{"compound": "CsCl-type MnV", "method": "DFT (r2SCAN)", "density of states within about 0.4 eV of the Fermi level [states/eV per atom]": 0.381}
{"compound": "Al₂CLa", "space_group": "P6₂22", "method": "DFT-PBE", "density of states within about 0.4 eV of the Fermi level [states/eV per atom]": 0.421}
{"compound": "Si₈Ta₃Ti", "space_group": "C222", "system": "+1.2% strain applied along the [010] axis", "method": "DFT (r2SCAN)", "density of states within about 0.4 eV of the Fermi level [states/eV per atom]": 0.285, "energy relative to the unstrained cell [meV/atom]": 1.834, "uniaxial stress, positive in tension [GPa]": 3.536}
{"compound": "ordered Si₂.₅Ge₀.₅P₄", "space_group": "Pm", "system": "+3% equibiaxial strain in (010)", "method": "PW91", "density of states within about 0.4 eV of the Fermi level [states/eV per atom]": 0.174}
{"compound": "NbSSe₇W₃", "space_group": "P3m1", "method": "GFN1-xTB (tight binding)", "density of states within about 0.4 eV of the Fermi level [states/eV per atom]": 0.296}
{"compound": "HfN₆Ti₅", "space_group": "P2/m", "system": "-3.6% equibiaxial strain in (001)", "method": "DFT (LDA)", "density of states within about 0.4 eV of the Fermi level [states/eV per atom]": 0.367}
{"compound": "C14 ZrMn2", "space_group": "P63/mmc", "system": "no spin", "method": "DFT-PBEsol", "density of states within about 0.4 eV of the Fermi level [states/eV per atom]": 1.396, "energy relative to the ferromagnetic start [meV per Mn atom]": 2.59}
{"compound": "C₅GeSi₄Sn₂", "space_group": "Pm", "system": "+0.5% strain applied along the [100] axis", "method": "DFT (LDA)", "density of states within about 0.4 eV of the Fermi level [states/eV per atom]": 0.085}